Calculated properties

compound	symmetry	system	method	ionization energy [eV]
BaBi2F8	C2/m, no. 12	(110) slab, terminated by F over BiF, from the bulk band edges	HSE06	7.6
spinel Y2CdS4	-	(100) slab, terminated by half a layer of Cd over Y2S4, from the bulk band edges	r²SCAN+rVV10	5.8